Y$_{2}$Pt$_{4}$InSi$_{3}$ [P$\bar{4}$m2, No. 115]
functional: r2SCAN meta-GGA
width of the photon-energy range with hyperbolic dispersion: 0.00 eV
interband ε$_{2}$ averaged over 800–2500 nm: 25

BaSr$_{2}$Ti$_{2}$O$_{7}$ [I4/mmm, No. 139]
functional: r2SCAN meta-GGA
∂E$_{g}$/∂p: 14.7 meV/GPa
theoretical dE_g/d ln V: -2.21 eV
theoretical dE_g^dir/d ln V: -1.61 eV
B: 150 GPa

Nb$_{2}$Ga$_{3}$Al$_{4}$ [C2/m, No. 12]
functional: r2SCAN meta-GGA
C$_{44}$: 94.2 GPa
C$_{55}$: 35.8 GPa
C$_{66}$: 85.3 GPa
C$_{15}$: -22.9 GPa
C$_{25}$: -13.2 GPa
C$_{35}$: 3.2 GPa

CaPd2InGa [P4/nmm]
functional: r2SCAN meta-GGA
unsigned quadrupole coupling constant (QCC) of In: 71.1 MHz
highest nuclear quadrupole resonance frequency of indium: 11.9 MHz
V$_{zz}$(Ga): -3.46 ×10²¹ V/m²
electric field gradient asymmetry η at the gallium nucleus: 0.00
unsigned quadrupole coupling constant (QCC) of Ga: 14.3 MHz
highest nuclear quadrupole resonance frequency of gallium: 7.15 MHz

TaNbTe$_{4}$ [P$\bar{6}$m2, No. 187]
functional: r2SCAN+rVV10
N(E$_{F}$) with SOC: 0.41 per eV per atom

Ti$_{6}$TaIr$_{5}$ [Cmmm, No. 65]
functional: r2SCAN meta-GGA
unscreened Drude plasma energy: 4.11 eV
minimum Drude plasma frequency over polarization directions: 3.26 eV
lowest plasmon energy: 11.86 eV
Q$_{LSP}$ (−ε′/ε″) at 633 nm: 0.18
solar absorptance of an opaque sample: 38 %
VLT (10 nm film): 16 %

Sc$_{2}$ZrTe$_{4}$ [C2/m, No. 12]
functional: r2SCAN+rVV10
mean Bader charge on scandium atoms: 1.60 e
mean Bader charge on zirconium atoms: 1.46 e
mean Bader charge on tellurium atoms: -1.16 e

CsTl$_{2}$Bi$_{2}$Cl$_{9}$ [P$\bar{3}$m1, No. 164]
functional: r2SCAN+rVV10
m$_{e}$*: 0.77 m_e

Nb3Mn8Ga [P3m1]
functional: r2SCAN meta-GGA
bulk elastic modulus: 88 GPa

Sc$_{4}$PdZn$_{3}$ [P4/mmm, No. 123]
functional: r2SCAN meta-GGA
formation enthalpy: -0.54 eV atom⁻¹

Ca$_{4}$O(PO$_{4}$)$_{2}$ [P2$_{1}$, No. 4]
functional: r2SCAN meta-GGA
valence-band separation E$_{v1}$ − E$_{v2}$: 0.00 eV

La$_{3}$RhCu [P2$_{1}$/c, No. 14]
functional: r2SCAN meta-GGA
formation enthalpy: -0.41 eV atom⁻¹

Na$_{4}$GaRh$_{3}$S$_{8}$ [R$\bar{3}$m, No. 166]
functional: r2SCAN meta-GGA
formation enthalpy: -0.97 eV atom⁻¹

Sc4NiB14 [P4/mnc]
functional: r2SCAN meta-GGA
D(E$_{F}$): 0.13 per eV per atom

BaRuSb$_{2}$ [Cmcm, No. 63]
functional: r2SCAN+rVV10
ε″ (interband, 3 eV): 5.9
ε″ (interband, 5 eV): 8.8

Ti5O9 [P-1]
functional: r2SCAN+U
m$_{e}$*: 16.00 m_e